Within AM05, NiCu₄ intermetallic (I4/m, tetragonal) (-1.2% isotropic strain within the (001) plane) is found to have a DOS near EF (about ±0.2 eV) of 0.419 states/eV per atom, a strain energy of 1.664 meV/atom and a mean biaxial stress (tension positive) of -2.157 GPa.

Within DFT (PBEsol), the cadmium indium tin arsenide CdIn₂SnAs₄ (I-42m, tetragonal) is found to have a bulk modulus of 55 GPa.

Within DFT (PBEsol), Ba₃STe₂ (I4/mmm, tetragonal) is found to have a hole effective mass (harmonic mean over directions) of 0.369 m₀, a polycrystalline shear modulus in the Voigt-Reuss-Hill approximation of 19.71 GPa, an aggregate Young's modulus Y (VRH) of 49.76 GPa, an elastic stiffness coefficient c11 of 58.85 GPa and an elastic stiffness coefficient c12 of 33.30 GPa.

Within r2SCAN meta-GGA, SrMgAgSn₂ intermetallic (I-4m2, tetragonal) (ε_[001] = -3%, uniaxial) is found to have a cell length a of 4.687 Å, a lattice constant c of 11.94 Å, a density ρ of 5.789 g/cm^3, an average nearest-neighbor distance of 2.967 Å, a minimum distance from Sr to its nearest neighbors of 3.595 Å and a maximum distance from Sr to its first-shell neighbors of 3.795 Å.

HfV3P2 (I4mm) was studied in MS-B86bl, where its heat of formation equals -0.87 eV per atom.

LaSc₄ intermetallic (I4/mmm, tetragonal) was studied in PET-OMat-S (machine-learned potential), where its θD from the mean sound velocity equals 254.5 K.

the nickel yttrium selenide NiYSe (Amm2, orthorhombic) was studied in SevenNet-0 (machine-learned potential), where its θD from the mean sound velocity equals 273.9 K.

Within r2SCAN meta-GGA, Ta₂Pt₃ intermetallic (Fmmm, orthorhombic) is found to have a cell length a of 3.971 Å, a b lattice parameter of 3.990 Å, a lattice constant c of 20.20 Å, a density ρ of 19.66 g/cm^3, an average nearest-neighbor distance of 2.778 Å and an average nearest-neighbor distance around Pt (CN = 12) of 2.839 Å.

Ni₂PtAg₃Bi₆ intermetallic (R-3, rhombohedral) ((0001)-plane biaxial strain: +1%, cell clamped out of plane) was studied in PET-OMAD-S (machine-learned potential), where its minimum optical phonon frequency ω_min at the Γ point (imaginary modes negative) equals 46.56 cm⁻¹.

Rb2TlKH4 (Cmmm) was studied in revPBE0, where its minimum optical phonon frequency ω_min at the Γ point (imaginary modes negative) equals -220.5 cm⁻¹.

Within r2SCAN meta-GGA, Sr2AlVO6 (Fm-3m) (remark: doubtful) is found to have a me* of 1.33 m₀.

Within HSE06 hybrid DFT, MoNi3Zn2 (P4/mmm) is found to have a bulk modulus of 182 GPa.